First-principles data

Within DFT (PBEsol), a (100) slab of tetragonal LaYSbO2 in I4mm (9.8 Å film) (remark: doubtful) is found to have a work function of 2.8 eV.
A neutral iodine vacancy (V_I) in a sheet of CoTeI (36-atom cell) was studied in HSE06 hybrid DFT (remark: doubtful), where its work function equals 5.1 eV.
Within r2SCAN+D4+SOC, a (010) slab of monoclinic La6NSe3S2 in C2/m (18.4 Å film) is found to have a work function of 2.5 eV.
Within r2SCAN meta-GGA, a (110) slab of cubic IrRhZnSn in F-43m (8.8 Å film) is found to have a work function of 4.9 eV.
Within optPBE-vdW, the (101) surface of Ti5AlPb2 in I4/mcm (11.6 Å film) is found to have a work function of 4.0 eV.
A (100) slab of tetragonal BaPtGa in P4/nmm (6.9 Å film) was studied in r2SCAN meta-GGA, where its work function equals 2.8 eV.
Within r2SCAN meta-GGA, a (010) slab of monoclinic Sc2Pt2Ga3Al in Cm (8.4 Å film) is found to have a work function of 4.4 eV.
Within optPBE-vdW, the (001) surface of Au8InSn2 in C2/m (19.3 Å film) (remark: doubtful: the cells may differ in a second way, such as a distortion that only some of them made, so their differences needn't come from the stated change) is found to have a work function of 4.7 eV.
The (110) surface of Ti6N5 in C2/m (12.8 Å film) was studied in r2SCAN meta-GGA, where its work function equals 3.3 eV.
Within r2SCAN meta-GGA, a (10-10)-oriented slab of ZrAuIn (about 12 Å thick (on the ordered crystal's own axes), with Pd for the outermost Au) is found to have a work function of 3.8 eV.
Within r2SCAN meta-GGA, a (010) slab of monoclinic Ni2AuAgSn4 in C2/m (4.1 Å film) is found to have a work function of 4.5 eV.
Within r2SCAN+rVV10, a (010) slab of monoclinic BaPt2AsSb in P21/m (9.3 Å film) is found to have a work function of 3.8 eV.
The (101) surface of Hf4ZrCo5 in P4/mmm (9.2 Å film) was studied in r2SCAN meta-GGA, where its work function equals 3.9 eV.
The (100) surface of ZrPd2Cu in I4/mmm (5.9 Å film) was studied in r2SCAN meta-GGA, where its work function equals 4.2 eV.
Within DFT (PBEsol), a (110) slab of tetragonal MgLaSi2 in I41/amd (6.0 Å film) is found to have a work function of 3.6 eV.
The (110) surface of RuCo4Ni3 in Pmm2 (8.1 Å film) was studied in r2SCAN meta-GGA (remark: doubtful), where its work function equals 4.9 eV.